Computed values

Within HSE06+D3, chalcopyrite ZnGeP2 is found to have a top Γ-point phonon frequency ν_max with the long-range dipole-dipole (LO-TO) correction of 430 1/cm.